crystal  symmetry  theory  formation energy [eV per atom]  lab value
ZnBr2  I4_1/acd  optB88-vdW  -0.9  formation enthalpy -328.7 kJ/mol (298 K)